r²SCAN+D3(BJ)-ATM run on orthorhombic ZrTi2GeO8 (space group Cmm2, No. 35), neutral Ti vacancy defect (site 1 of 2), 48-atom cell finished: net spin moment of the cell = 2 μB, largest spin moment on one atom = 0.725 μB
DFT-PBEsol run on monoclinic Zn3Ta2O8 (space group C2/c, No. 15), substitutional Bi on the Zn site (site 1 of 2), 1 in 6 finished: net spin moment of the cell = 0.996 μB, largest spin moment on one atom = 0.141 μB
DFT-PBEsol run on tetragonal Fr2AsOF5 (space group I4mm, No. 107), neutral As vacancy defect, 36-atom cell finished: net spin moment of the cell = 1 μB, largest spin moment on one atom = 0.183 μB
DFT (r2SCAN) run on rhombohedral Ba2LaRuO6 (space group R-3, No. 148), substitutional Lu on the Ba site, 1 in 6 (remark: not the ground state; doubtful) finished: net spin moment of the cell = 8 μB
r²SCAN+D4 run on monoclinic ordered In0.5Al0.5N (space group Cm, No. 8), neutral In vacancy defect (site 2 of 3), 32-atom cell finished: net spin moment of the cell = 3 μB, largest spin moment on one atom = 0.641 μB
DFT-PBEsol run on monoclinic calcium pyroniobate (space group C2/m, No. 12), substitutional Na on the Ca site, 1 in 6 finished: net spin moment of the cell = 0.998 μB, largest spin moment on one atom = 0.107 μB
DFT (LDA) run on monoclinic Cs4RhO4 (space group C2/m, No. 12), substitutional P on the O site, 1 in 16 finished: net spin moment of the cell = 9 μB, largest spin moment on one atom = 1.491 μB
TASK run on X1-LSO, substitutional Cu on the Si site, 1 in 4 finished: net spin moment of the cell = 2.987 μB, largest spin moment on one atom = 1.036 μB
LDA (VWN) run on hexagonal Ti2FeAl3 (space group P6_3/mmc, No. 194), substitutional Mn on the Fe site, 25% Mn (remark: doubtful) finished: net spin moment of the cell = 0.001 μB
r²SCAN+rVV10 run on cubic strontium titanate (space group Pm-3m, No. 221), substitutional Y on the Ti site, 1 in 8 (remark: doubtful) finished: net spin moment of the cell = 0.333 μB, largest spin moment on one atom = 0.032 μB
LMBJ run on rhombohedral Li2PbGeCl6 (space group R3, No. 146), substitutional Zn on the Li site (site 1 of 2), 1 in 6 finished: net spin moment of the cell = 1 μB, largest spin moment on one atom = 0.360 μB
DD-PBE0 run on rhombohedral Li4ZnN2 (space group R-3m, No. 166), neutral N vacancy defect, 28-atom cell (remark: doubtful) finished: net spin moment of the cell = 0.250 μB, largest spin moment on one atom = 0.010 μB
r²SCAN+rVV10 run on triclinic MgMn2P2O8F2 (space group P-1, No. 2), substitutional Si on the P site, 1 in 4 finished: net spin moment of the cell = 1 μB, largest spin moment on one atom = 3.404 μB
optB86b-vdW run on tetragonal ordered AlAs0.25Sb0.75 (space group I-42m, No. 121), neutral As vacancy defect, 32-atom cell (remark: doubtful) finished: net spin moment of the cell = 0.330 μB, largest spin moment on one atom = 0.023 μB
DFT-PBEsol run on BaTiV2O8 (space group C2/m), N substituting for O (site 1 of 3), 1 in 32 finished: net spin moment of the cell = 1 μB, largest spin moment on one atom = 0.540 μB
r²SCAN+rVV10 run on tetragonal Ru2Co2PtAl5 (space group P4mm, No. 99), neutral Al vacancy defect (site 2 of 5), 40-atom cell (remark: doubtful) finished: net spin moment of the cell = 2.618 μB